DFT results

Calculations on La4O3 (I4/mmm) (+1% biaxial strain parallel to (001), zero out-of-plane strain) with r²SCAN yield a N(E) within ~0.2 eV of E_F of 0.681 states/eV per atom, a total energy per atom referenced to zero strain of 2.917 meV atom⁻¹ and a ⟨σ_∥⟩ (tension positive) of 2.356 GPa.

Calculations on Cd5ZnSSe5 (P3m1) (-3% biaxial strain parallel to (0001)) with HSE06 yield a conduction-band effective mass of 0.12 m_0.

With PBEsol, we obtain for FeIr3Ga2 (P4/mmm) (-1% biaxial strain parallel to (110)) a perpendicular strain ε_⊥ along the (110) normal of 0.948 %.

Calculations on alpha-TeVO4 with HSEsol yield a highest spin magnetic moment among all atomic sites of 1.023 μ_B.